First-principles data

Q: What does PET-OMat-S (machine-learned potential) give for rhombohedral Al2B3As5 in R3m?
A: The volume per atom is 17.6 Å³ per atom.

Q: What does PBEsol give for cubic Ru3Rh in Pm-3m (remark: without LO-TO splitting)?
A: The highest phonon wavenumber at q = 0 (without LO–TO splitting) is 181 cm-1.

Task: estimate the EAM (force field) result for rhombohedral TiTaNi3Al3 in R3m.
Answer: elastic stiffness c11 116.3 GPa, elastic stiffness c12 90.19 GPa, elastic stiffness c13 42.92 GPa, elastic stiffness c33 201.9 GPa and elastic stiffness c44 2.34 GPa

Q: What does PBE give for rhombohedral barium titanium oxide (+1.6% biaxial strain in the (10-10) plane)?
A: The average electron effective mass is 1.09 m0.
In experiments on unstrained BaTiO3 (P4mm), the electron mass is 6.5 m_e.